DFT results

* In2GaP3 in Imm2, +0.8% uniaxial strain along [010]: DFT-PBEsol longest In–X distance (X = first-shell neighbor) 2.550 Å, avg. transverse strain εT -0.212 %
* InAl3As4 in Cm, -1% uniaxial strain along [001]: DFT-PBEsol longest In–X distance (X = first-shell neighbor) 2.624 Å, avg. transverse strain εT 0.269 %
* InGa3O6 in #8, under an applied pressure of 12 GPa: DFT-PBEsol longest In–X distance (X = first-shell neighbor) 2.330 Å, relative volume variation -12.30 %
* In10SbP3As6 in #1: DFT-PBEsol longest In–X distance (X = first-shell neighbor) 2.777 Å
* Al3InN4 in #8, uniaxial strain ∥ [010]: +0.75%: DFT-r2SCAN longest In–X distance (X = first-shell neighbor) 2.124 Å, avg. transverse strain εT -0.189 %
* In6P5As in #21, (001) in-plane biaxial strain of +1.2%: DFT-r2SCAN longest In–X distance (X = first-shell neighbor) 2.631 Å, (001) out-of-plane strain -1.311 %
* thortveitite-type indium germanate in #12, uniaxial strain ∥ [001]: +2.4%: DFT-PBEsol longest In–X distance (X = first-shell neighbor) 2.218 Å, avg. transverse strain εT -0.798 %
* Ag3CuIn8 in #21, (001) in-plane biaxial strain of -3%: DFT-r2SCAN longest In–X distance (X = first-shell neighbor) 3.858 Å, (001) out-of-plane strain 1.904 %
* In3AlNSb3 in #25, (001) in-plane biaxial strain of -0.5%: DFT-PBE longest In–X distance (X = first-shell neighbor) 2.827 Å, (001) out-of-plane strain 0.626 %
* Pt3In3Sn2 in #25, (100) in-plane biaxial strain of +0.5%: DFT-PBE (remark: doubtful: the k-mesh, or the interpolation on it, may be too coarse) longest In–X distance (X = first-shell neighbor) 3.217 Å, (100) out-of-plane strain -0.464 %
* In6Ga2Se5S3 in #6, (001) in-plane biaxial strain of -1.6%: PBE+D3(BJ) longest In–X distance (X = first-shell neighbor) 2.772 Å, (001) out-of-plane strain 0.993 %
* ScCu2InO4 in #12, (010) in-plane biaxial strain of -4.5%: DFT-PBEsol longest In–X distance (X = first-shell neighbor) 2.153 Å, (010) out-of-plane strain 4.938 %
* Rh2O3(II)-type indium oxide, (100) in-plane biaxial strain of -1%: DFT-PBE longest In–X distance (X = first-shell neighbor) 2.356 Å, (100) out-of-plane strain 1.112 %
* Ag5InSn2 in Pmm2, +1.6% biaxial strain in the (010) plane: DFT-PBE longest In–X distance (X = first-shell neighbor) 3.302 Å, (010) out-of-plane strain -2.021 %
* In2GaAlSb4 in #25, (001) in-plane biaxial strain of +1%: DFT-PBEsol longest In–X distance (X = first-shell neighbor) 2.812 Å, (001) out-of-plane strain -0.999 %
* ScInN2 in #12, (001) in-plane biaxial strain of +1%: DFT-PBEsol longest In–X distance (X = first-shell neighbor) 2.343 Å, (001) out-of-plane strain -0.819 %
* In5Ga3P3Sb5 in #6, (100) in-plane biaxial strain of +1.2%: DFT-r2SCAN longest In–X distance (X = first-shell neighbor) 2.843 Å, (100) out-of-plane strain -1.065 %
* In3Ga2N5 in #8, uniaxial strain ∥ [010]: +0.75%: DFT-PBEsol longest In–X distance (X = first-shell neighbor) 2.176 Å, avg. transverse strain εT -0.219 %
* InGa3AlSb5 in Imm2, -1.2% biaxial strain in the (001) plane: DFT-PBE longest In–X distance (X = first-shell neighbor) 2.824 Å, (001) out-of-plane strain 1.101 %
* Sr4AuInN2 in #38: DFT-PBEsol longest In–X distance (X = first-shell neighbor) 2.870 Å
* In2Ga3AlAs6 in #8, (001) in-plane biaxial strain of +1%: DFT-PBEsol longest In–X distance (X = first-shell neighbor) 2.632 Å, (001) out-of-plane strain -0.805 %
* In3AlP3As in #39: DFT-PBEsol longest In–X distance (X = first-shell neighbor) 2.621 Å
* In2GaNAs2 in Imm2, +1.6% biaxial strain in the (010) plane: DFT-PBE longest In–X distance (X = first-shell neighbor) 2.204 Å, (010) out-of-plane strain -0.917 %
* In2GaAlS6 in Cm, +3% biaxial strain in the (010) plane: DFT-PBEsol longest In–X distance (X = first-shell neighbor) 2.961 Å, (010) out-of-plane strain -0.809 %